amorphous SiO2 with 4.1 OH per nm², etch step (*O)2Si(OH)2 + H2O(g) → (*O)Si(OH)3 + *OH (H2O breaking the Si-O back bond; once the site has reacted with 1 H2O), at the Si that starts bonded to O at 1.62, O at 1.63, O at 1.63 and O at 1.64 Å, whose 1.63 Å bond breaks, 1.45 nm² cell
functional: HSE06-D3(BJ)//r2SCAN+rVV10
remark: one patch of a glass that a learned potential made; one site of one small amorphous model; the surface is metastable, as it has a lower form
calculated band gap of the thin slab before the reaction step, including surface states: 7.13 eV
slab HOMO energy vs. vacuum before the reaction step: -8.86 eV
lowest unoccupied orbital energy of the initial slab on the absolute vacuum scale: -1.73 eV
calculated electronic band gap of the thin slab in the transition structure, with surface states included: 6.89 eV
calculated E$_{gap}$ (thin slab, incl. surface states, products adsorbed): 7.25 eV

slab of Si(110) whose top-layer atoms are each capped with one H, etch step (*Si)(*SiH)2SiF + H2O(g) → (*SiH)2SiF(OH) + *SiH (H2O breaking the Si-Si back bond), computational cell spanning 1.25 nm² in the surface plane
functional: HSE06-D3(BJ)//r2SCAN+rVV10
remark: its k-points omit Γ, so the gap may be too wide
calculated band gap of the thin slab before the reaction step, including surface states: 2.51 eV
slab HOMO energy vs. vacuum before the reaction step: -5.69 eV
lowest unoccupied orbital energy of the initial slab on the absolute vacuum scale: -3.18 eV
calculated electronic band gap of the thin slab in the transition structure, with surface states included: 2.41 eV
calculated E$_{gap}$ (thin slab, incl. surface states, products adsorbed): 2.55 eV